## α-quartz SiO2 in P3221, vacancy of O next to interstitial H, charge 0, spin 1/2, about C1 symmetry, nucleus: O with 2 Si at 1.62 to 1.63 Å, 1.63 Å from the atom with the most spin
r2SCAN on HSE06 geometries results
remark: this charge is never the stable one; in a test radical the isotropic part was over 25% off the all-electron value
a_iso(¹⁷O): -57.3 MHz
oxygen-17 anisotropic hyperfine constant b, defined by A∥ = a + 2b: -11.5 MHz